Simulation summary

Compound & Symmetry & System & Theory & Remark & Result \\
\hline
PdSi (palladium monosilicide) & Pnma, orthorhombic & MnP-type, b < a < c, (101)[010] shear, all other stress components relaxed & r2SCAN meta-GGA & - & strain normal to the plane (at 15.8% shear strain) 3.3 %; strain normal to the plane (at 17.5% shear strain) 4.3 % \\
Mg-doped BAs (F-43m, 6.25% of B sites substituted, 2.3×10²¹ cm⁻³) & - & periodically repeated neutral dopants, lattice constants fixed at the undoped r2SCAN values, no SOC & TASK on r²SCAN geometries & not checked against measurements & shift on doping of the lowest level into which the valence band edge splits -1.362 eV; spectral weight of the lowest level into which the valence band edge splits 16 %; shift on doping of the second-lowest level into which the valence band edge splits 0.404 eV; spectral weight of the second-lowest level into which the valence band edge splits 79 % \\
amorphous In-Ga-Zn oxide (In:Ga:Zn = 3:2:1) & - & O atom (bonded to 4 In at 2.14 to 2.33 Å), defect-free, quenched sample 7 & LAK on r²SCAN geometries & such values missed their lab check; a learned potential made the glass & quadrupole coupling C_Q of ¹⁷O 2.12 MHz \\
AlIr & Pm-3m, cubic & Ge diffusing by the vacancy mechanism, Al-site substitutional–vacancy pair, vacancy also on the Al site & r2SCAN meta-GGA & not checked against measurements; the ideal crystal is unstable in this method & solute-vacancy binding energy (positive if they attract) 0.47 eV \\
gas-phase reaction Hf(CH3O)(MeCp)2(CH3) + HOSiH2OSiH2OH → Hf(OSiH2OSiH2OH)(CH3O)(MeCp)(CH3) + MeCpH & - & path: direct proton transfer from the second OH; second reactant: a molecular model of a pair of neighbouring silanols; surface modeled: silica; MeCpH: 1-methylcyclopentadiene & transition-state theory with Eckart tunneling on ωB97M-V//ωB97X-D3(BJ) & not checked against measurements; part of the path wasn't followed, so the barrier may be higher & log10 of the reaction probability per collision (100 °C, high-pressure limit) -11.8; log10 of the reaction probability per collision (200 °C, high-pressure limit) -11.1; log10 of the reaction probability per collision (300 °C, high-pressure limit) -10.5; log10 of the reaction probability per collision (400 °C, high-pressure limit) -10.1 \\
the first transition state in the aqueous cleavage of the Si-C bond of Si(OH)F2-CH3 (a cluster model of a low-k organosilicate) by water (helped by ethylenediamine) & - & 3 further explicit waters, etchant at 1 mol/L, associative path; at this point: Si-O forms and 2 H transfers & ωB97M-V/SMD//B3LYP-D4 & - & Si-C Wiberg bond order (bond to the leaving group) 0.80; intrinsic atomic orbital charge on the central Si 1.89 e; intrinsic atomic orbital charge on the leaving C -0.94 e; Si-O Wiberg bond order (forming bond) 0.23 \\
beta-trisilicon tetranitride & - & Ti-Mg pair (Ti$_\text{Si}$–Mg$_\text{Si}$), μ$_{tot}$(q = -1) = 1 μB, μ$_{tot}$(q = -2) = 0 μB & HISS & - & mass-weighted displacement ΔQ between the charge states (-1/-2) 1.11 amu^½ Å; largest displacement of an atom between the charge states (-1/-2) 0.10 Å \\
A-type lanthanum sesquioxide & - & C incorporated on the O sublattice, μ$_{tot}$(q = 0) = 2 μB, μ$_{tot}$(q = -1) = 1 μB & DD-r²SCAN & - & mass-weighted displacement ΔQ between the charge states (0/-1) 2.45 amu^½ Å; largest displacement of an atom between the charge states (0/-1) 0.08 Å \\